Calculated properties

LAK on r2SCAN geometries run on amorphous phase of In-Ga-Zn-O with 2:3:1 cation stoichiometry, In atom (bonded to 6 O; 3.93 Å from the defect) at an O vacancy holding one H (charge +1; as H on metal; the missing O was bonded to 2 In, 1 Ga and 1 Zn; nearest metals Ga at 2.1 Å, In at 2.2 Å, Zn at 2.3 Å, In at 2.9 Å and Ga at 3.5 Å) (remark: such values missed their lab check, which had only other elements; a learned potential made the glass) finished: ¹¹⁵In quadrupole coupling C_Q (eQV_zz/h) = -156 MHz